DFT results

Task: estimate the optB86b-vdW result for Bi5HfO7(NO3)4F (space group P1).
Answer: atomic volume 12.7 A^3/atom

Q: What does r2SCAN meta-GGA give for the ordered MnGe0.25Si0.75(01-12) surface (space group R3)?
A: The surface energy γ is 1.56 J m-2.